First-principles data

Q: What does HSE12s give for Al(In) (next to 2 As and 2 P) in In2Ga5P6As in P1 (1 in 4)?
A: The calculated widest gap near the Fermi level is 2.144 eV and the calculated gap between filled and empty levels is 2.144 eV.

Q: What does r²SCAN give for a (100)-oriented slab of RhNi3 (about 8 Å thick ({0001} on the underlying hexagonal axes), with Pd for the outermost Ni)?
A: The density of states within about 0.2 eV of the Fermi level is 0.968 states/eV per atom, the spin polarisation near the Fermi level is -53.50 % and the largest spin moment on one atom is 1.085 μB.

Q: What does r²SCAN give for PdAuCu2Sn2 in Imma?
A: The mean distance from Au to its 9 nearest neighbours is 2.768 Å.

Q: What does PBEsol+DMFT give for Fe10CoPd in C2/m?
A: The largest lasting moment of a d shell in the paramagnet is 2.353 μB and the largest instantaneous moment of a d shell is 2.647 μB.

Q: What does HSE give for Sc(Y) in beta-yttrium disilicate (16.7% Sc)?
A: The lattice constant a is 6.806 Å, the lattice constant b is 8.900 Å, the lattice constant c is 4.720 Å, the mean distance from the doped site to its 6 nearest neighbours is 2.129 Å and the change in volume per atom is -2.277 %.

Q: What does r²SCAN give for V(Mg)^{0} in MgTiNi in P4/nmm (24-atom cell)?
A: The density of states within about 0.4 eV of the Fermi level is 0.800 states/eV per atom.

Q: What does BEEF-vdW give for PtNb2Te6 in C2/m?
A: The density of states within about 0.4 eV of the Fermi level is 0.341 states/eV per atom.

Q: What does r2SCAN+D3(BJ) give for a neutral Li interstitial in InHS in P-1 (24-atom cell, from the pure elements) (remark: doubtful: it includes the strain energy of another functional's geometry)?
A: The defect formation energy is -0.7 eV.

Q: What does r²SCAN give for Mg(Ti) in Be12Ti in I4/mmm (1 in 4)?
A: The density of states within about 0.4 eV of the Fermi level is 0.179 states/eV per atom.

Task: estimate the r²SCAN result for Pt substituting for Ru in BaRu4Sb12 in Im-3 (1 in 8).
Answer: density of states within about 0.4 eV of the Fermi level 0.448 states/eV per atom

Task: estimate the r²SCAN result for a neutral Al vacancy (site 3 of 3) in TiCo6Al5 in Cmmm (36-atom cell).
Answer: density of states within about 0.4 eV of the Fermi level 0.439 states/eV per atom

Q: What does PET-OMAD-S (machine-learned potential) give for the ordered Hf1.5Ti0.5BiP(11-20) surface in P3m1 (7.5 Å film)?
A: The surface energy is 1.5 J/m².

Q: What does r²SCAN give for a neutral Cu vacancy (site 1 of 4) in PtPd2Cu9 in P4/mmm (48-atom cell)?
A: The density of states within about 0.4 eV of the Fermi level is 0.399 states/eV per atom.

Q: What does GGA-PBEsol give for Mg(Ag) in AgCuGa4 in P4/mmm (1 in 4)?
A: The substitution energy is 0.4 eV.

Q: What does GGA-PBEsol give for C(i)^{0} in Ag5Al7 in Pm (24-atom cell)?
A: The density of states within about 0.4 eV of the Fermi level is 0.300 states/eV per atom.

Task: estimate the optPBE-vdW result for the (10-10) surface of AgCuAl3 in P-3m1 (11.0 Å film) (remark: doubtful).
Answer: density of states within about 0.2 eV of the Fermi level 0.396 states/eV per atom

Q: What does GGA-PBEsol give for gamma-lithium iron(III) oxide?
A: The calculated band gap is 0.0 eV.

Task: estimate the HSE result for CaAuAs in P-6m2.
Answer: density of states within about 0.2 eV of the Fermi level 0.189 states/eV per atom and mean Fermi velocity 5.087 10⁵ m/s

Task: estimate the HSE result for Ga(Al) (site 1 of 3) in In3Al3NP5 in P3m1 (1 in 9).
Answer: calculated widest gap near the Fermi level 0.244 eV and calculated gap between filled and empty levels 0.244 eV

Q: What does HSE give for the Sr2RuH6(110) surface in Fm-3m (10.6 Å film)?
A: The surface energy is 0.7 J/m².

Q: What does DFT-LDA give for As substituting for N in Zr6NO in R-3 (1 in 4) (remark: doubtful: it includes the strain energy of another functional's geometry)?
A: The substitution energy is 3.8 eV.

Task: estimate the GGA-PBEsol result for the (001) surface of Co3Si in Cmcm (7.3 Å film).
Answer: surface energy 2.9 J/m²

Q: What does r²SCAN give for ordered Sc0.625In0.25Ga0.125N in Cm?
A: The lattice constant a is 20.71 Å, the lattice constant b is 3.205 Å and the lattice constant c is 5.546 Å.

Task: estimate the HSE result for Sb substituting for Ta in Ta2Co in I4/mcm (1 in 16).
Answer: density of states within about 0.4 eV of the Fermi level 0.635 states/eV per atom